First-principles data

r²SCAN run on Mo(110)/BCC Ta(110) coincidence interface doped with Ge, one solute atom per 0.63 nm², matched at 9:8 surface cells, rotated by 19.5°, Ta strained by 1.1% and 1.1% (remark: not checked against measurements; an idealized interface, with no sites tried inside the Ta; an atom of the conductor has entered the other material) finished: solute free-surface segregation energy, Mo fracture surface vs bulk Mo substitutional site (negative if favourable) = -2.32 eV
r²SCAN run on Be segregant at the Σ3 (112)[1-10] STGB in bcc Mo, one solute atom per 0.73 nm² (remark: not checked against measurements) finished: ΔE_seg,FS from substitutional bulk Mo, minimum-energy site on either fracture surface, negative if bound = -0.99 eV
r²SCAN run on Cu at the coincidence interface of Mo(110) with Si-terminated 3C-SiC(111), one solute atom per 0.84 nm², matched at 6:5 surface cells, rotated by 19.5°, SiC strained by 2.3% and 0.2% (remark: not checked against measurements; an idealized interface, with no sites tried inside the SiC; includes a transfer of charge that parted faces wouldn't have) finished: free-surface segregation energy of a solute from a substitutional site in bulk Mo to the SiC fracture surface (negative if bound) = -0.67 eV
r²SCAN run on Mn at the coincidence interface of Mo(110) with Ti(0001), one solute atom per 1.05 nm², matched at 15:14 surface cells, rotated by 0.4°, Ti strained by 1.4% and -0.6% (remark: not checked against measurements; an idealized interface, with no sites tried inside the Ti; the partner has distorted; the host has moments that may be an artifact) finished: surface segregation energy of the solute at the Ti fracture surface relative to a substitutional site in bulk Mo (negative = favorable) = -0.05 eV